Computed values

Calculations on orthorhombic Al5Cu7Ti (Imm2) with DFT-r2SCAN yield an average Bader volume per Ti atom of 12.2 Å³, an average Bader volume per Cu atom of 15.5 Å³ and an average Bader volume per Al atom of 10.4 Å³.